Computed values

At the DFT (PBEsol) level, monoclinic Hf₂Ta₃CN₄ in #8 shows a formation energy of -1.34 eV/atom. According to r2SCAN+D3(BJ), a sheet of rhombohedral B₄N₃P in #166 (number of layers: 1) has a formation energy of -0.79 eV/atom.